Ru (10-13) GB containing a vacancy at its loose site by PET-MAD (a learned potential) → E_seg per defect 0.342 eV, grain boundary energy 2.49 J m⁻², grain-boundary free volume 0.670 Å
Σ13(320) grain boundary in Mo, second form, with C in hole 1 and O in hole 2 by r²SCAN → E_seg per defect -2.41 eV, grain boundary energy 0.0434 J m⁻², grain-boundary free volume 0.457 Å
O/Rh(111) after exposure to 300 L of O2 at 600 K by PET-MAD (a learned potential) → differential O adsorption energy at the final coverage -1.60 eV, average adsorption energy E_ads per oxygen adatom -2.47 eV
a Σ5(210) grain boundary in Rh with P in hole 1 and F in hole 2 by PET-MAD (a learned potential) → E_seg per defect -1.39 eV, grain boundary energy -1.39 J m⁻², grain-boundary free volume 1.55 Å
Si³⁺–Si³⁺–O jump of Pd (entry 1, 2.26 Å Si–Si bond, 123° Si–O–Si angle) at the +1.4%-strained SiO2/Si(001) interface (model B) by PET-MAD (a learned potential) → site energy difference (final site minus initial site) 1.87 eV, activation energy for migration 1.94 eV
Sb for Si in plane 1 (site 3, with 4 Ti and 2 Si as neighbours) at a contact of amorphous Ti0.50Si0.50 on Si, sample 7 by PET-MAD (a learned potential, unrelaxed) → segregation energy relative to the bulk -0.722 eV
O2 on a Ru(0001)-supported Pt monolayer with no preadsorbed species by r²SCAN (VASP) → O2 dissociation barrier height 0.65 eV, E_ads(O2, dissociative) -0.813 eV, work function of the surface without the incoming O2 5.47 eV
oxygen on a monolayer of Ni on Cu on Ni(111) at +4.1% strain by PET-MAD (a learned potential) → E_ad of O at 1/4 ML coverage -3.96 eV, energy of adsorption of additional oxygen from 1/4 up to 1/2 monolayer coverage -3.02 eV, energy of adsorption of additional oxygen from 1/2 up to 1 monolayer coverage -1.36 eV, perpendicular O vibrational frequency at 1/4 ML 503 cm-1
O-doped Ir Σ9(114) grain boundary (interstitial site 1) by PET-MAD (a learned potential) → E_seg per defect -1.87 eV, grain boundary energy 0.536 J m⁻², grain-boundary free volume 0.471 Å
Ga substituting for Si in plane 4 (site 1, 4 Si neighbors) at the a-Ti0.33Si0.67/Si interface, sample 1 by r²SCAN (VASP, relaxed) → segregation energy relative to the bulk -0.228 eV, change in electron Schottky barrier height 0.601 eV, volume increase due to the dopant -0.508 Å^3
Si³⁺–Si³⁺–O jump of O in SiO2/Si(001) interface model B (entry 50, 2.26 Å Si–Si bond, 151° Si–O–Si angle) by PET-MAD (a learned potential) → site energy difference (final site minus initial site) 6.18 eV, activation energy for migration 6.73 eV
a Σ11(113) grain boundary in Co with N in hole 1, in a 2-fold cell by PET-OMATPES (a learned potential) → E_seg per defect -0.587 eV, grain boundary energy 0.134 J m⁻², grain-boundary free volume 0.245 Å
one aluminum atom moving along the Si⁰–Si⁺¹–O pathway at the model A interface between (110) silicon and SiO2 (entry 60, with a 2.45 Å Si–Si bond and a 150° Si–O–Si angle) by PET-MAD (a learned potential) → E_form vs. the atom in crystalline Si 1.22 eV, activation energy for migration 0.297 eV
the insertion of AlCl into H3Si-Cl by CCSD(T) at the basis limit → complex binding energy 11.74 kJ/mol, barrier to insertion 73.33 kJ/mol, Δ_rE -135.54 kJ/mol
2-fold Cu Σ19(331) GB supercell with S_Cu at the loose site by PET-MAD (a learned potential) → E_seg per defect -0.523 eV, grain-boundary free volume 0.775 Å
Sb substituting for Si in plane 3 (site 1, 4 Si neighbors) at the a-Ni0.50Si0.50/Si interface, sample 1 by a tunnelling model on HSE06 (our DFT code, unrelaxed) → common logarithm of the specific contact resistance ρ_c in Ω·cm² -9.41